Computed values

1. 4H-SiC (P63mc), Se on C's site, 4H polytype, charge 0, on the C site with 4 Si at 1.88 to 1.90 Å, atom: Se with 4 Si at 2.24 to 2.47 Å, part of the defect: PBEsol ΔSCF on r2SCAN geometries (remark: such values missed their lab check, which had only other elements) Se 3d BE shift referenced to the selenium-on-carbon defect with charge +2 -1.27 eV